Pb2MgHgS4 (Pmm2) by r²SCAN => density ρ 6.873 g/cm^3, average nearest-neighbor distance 2.721 Å, cell length a 3.938 Å, lattice parameter b 5.851 Å, c-axis length 8.048 Å, average nearest-neighbor distance at the 6-coordinate Hg site 2.783 Å
Al5Ru2Ni2Si3 (Fmm2, No. 42) by PET-OMat-S (machine-learned potential) => bulk modulus 134 GPa